First-principles data

compound & space group & system & method & remark & result \\
\hline
Pd2Rh5Cr & No. 139 & - & r²SCAN with spin–orbit coupling & - & orbital moments (spins along c, Cr) 0.016 μB; orbital moments (spins along c, Pd) 0.022 μB; orbital moments (spins along [110], Cr) 0.017 μB; orbital moments (spins along [110], Pd) 0.020 μB \\
IrRhSrP2 & No. 154 & - & r2SCAN & - & field gradient Vzz (Ir) 15.2 ×10²¹ V/m²; field gradient's asymmetry (Ir) 0.51; quadrupole coupling size (Ir) 300 MHz; highest NQR line (Ir) 157 MHz \\
PtMg2LaSi & No. 107 & - & r2SCAN & - & field gradient Vzz (Pt) -23.8 ×10²¹ V/m²; field gradient's asymmetry (Pt) 0.00 \\
AuRhLaCa & No. 38 & - & r2SCAN & - & quadrupole coupling size (Au) 206 MHz; highest NQR line (Au) 107 MHz \\
In3Rh2Ba4 & No. 12 & - & r2SCAN & - & field gradient Vzz (Rh) 9.52 ×10²¹ V/m²; field gradient's asymmetry (Rh) 0.61 \\
Au2PdY3 & No. 123 & 197Au Mössbauer spectrum & r2SCAN & - & quadrupole splitting (Au) -0.08 mm/s; field gradient Vzz (Au) -0.78 ×10²¹ V/m²; field gradient's asymmetry (Au) 0.00 \\
4H-SiC & P63mc & V on Si's site, site 2a at 0 0 0 & DD-RSH-CAM & - & zero phonon line (hole capture at charge -1) 1.80 eV; emission peak if radiative (hole capture at charge -1) 1.39 eV \\
IrPdIn2 & P4/mmm & - & r2SCAN & - & field gradient Vzz (Ir) -4.99 ×10²¹ V/m²; field gradient's asymmetry (Ir) 0.00; quadrupole coupling size (Ir) 98.4 MHz; highest NQR line (Ir) 49.2 MHz \\
Pr2MgIrO6 & P21/c & 193Ir Mössbauer spectrum & r2SCAN & - & quadrupole splitting (Ir) -4.44 mm/s; field gradient Vzz (Ir) -28.7 ×10²¹ V/m²; field gradient's asymmetry (Ir) 0.15 \\
TiIrPd & Cmcm & - & r2SCAN & - & quadrupole coupling size (Ir) 325 MHz; highest NQR line (Ir) 171 MHz \\
lutetium niobate (LuNbO4) & No. 12 & at 300 K & r2SCAN & - & frequency below which heat is carried (50%) 75 cm-1; frequency below which heat is carried (90%) 354 cm-1 \\
Au3Mn & No. 123 & - & r²SCAN with spin–orbit coupling & - & orbital moments (spins along c, Mn) 0.007 μB; orbital moments (spins along b, Mn) -0.002 μB \\
GaSr3P3 & No. 64 & - & HSE06 with spin–orbit coupling & - & undoped conductivity over relaxation time (600 K) 6.7e-06 ×10¹⁸ per Ω m s \\
W2Zn2SrBa3O12 & No. 160 & at 300 K & r2SCAN & - & frequency below which heat is carried in 100 nm grains (50%) 114 cm-1; frequency below which heat is carried in 100 nm grains (90%) 406 cm-1 \\
Mn8AgLa7O23 & No. 6 & - & r²SCAN+U & - & nearest neighbours (Mn–O) 1.92 Å; nearest neighbours (La–O) 2.30 Å; nearest neighbours (Ag–O) 2.54 Å \\
Au2Se3O10 & No. 36 & vacancy on the O sublattice, site 4a at 0 0.29 0.81, in equilibrium with the phases into which the crystal would decompose & r²SCAN+rVV10 with HSE06 band edges & further charges may be stable & formation energy with Fermi level at valence band top (charge +2) -0.74 eV; formation energy with Fermi level at valence band top (charge 0) 0.42 eV \\
orthorhombic scandium tungstate & - & substitutional Cl impurity at the O site, site 8d at 0.17 0.36 0.2, in the growth that favours it most & r²SCAN with HSE06 band edges & - & formation energy with Fermi level in mid gap 0.52 eV \\
Y2IrAu3Ga4 & P-4m2 & - & r2SCAN & - & field gradient Vzz (Ir) -11.8 ×10²¹ V/m²; field gradient's asymmetry (Ir) 0.00; quadrupole coupling size (Ir) 232 MHz; highest NQR line (Ir) 116 MHz \\
BeGeAsP & No. 9 & - & r2SCAN & - & rms displacement along one axis at 0 K (Be) 0.066 Å; rms displacement along one axis at 0 K (Ge) 0.039 Å; rms displacement along one axis at 0 K (As) 0.039 Å; rms displacement along one axis at 0 K (P) 0.046 Å \\
diopside (calcium magnesium metasilicate) & No. 15 & Ca antisite on the Mg site, in the growth that favours it most & r²SCAN with HSE06 band edges & - & formation energy with Fermi level in mid gap 0.79 eV \\
CoMn2B2 & No. 65 & - & r2SCAN & - & lowest plasmon 22.41 eV \\
Au4Mn & No. 87 & - & r2SCAN & - & quadrupole coupling size (Au) 56.7 MHz; highest NQR line (Au) 30.0 MHz \\
normal spinel ZFO & - & - & HSEsol & in its own antiferromagnetic order & net moment 0.00 μB/atom \\
AuAgZr2 & No. 99 & - & r2SCAN & - & field gradient Vzz (Au) -17.9 ×10²¹ V/m²; field gradient's asymmetry (Au) 0.00; quadrupole coupling size (Au) 237 MHz; highest NQR line (Au) 118 MHz \\